{"compound": "surface-fluorinated (-111)-oriented monoclinic HfO2 (fluorine areal density 18.3 nm⁻²)", "system": "F atom (bonded to Hf of the surface) of intact adsorbed ClF3, coverage 0.76 per nm²", "method": "r²SCAN on r²SCAN+rVV10 geometries", "remark": "the surface is metastable, as it has a lower form; partly dissociated, with a bond stretched by over 18%; a bond of the surface opens", "initial-state Bader charge of F (no core hole) [e]": -0.62, "Bader charge on F in the core-hole state, including the charge of the hole [e]": 0.01, "core-hole-induced increase in the adsorbate's Bader electron count (overestimates CT)": 0.21}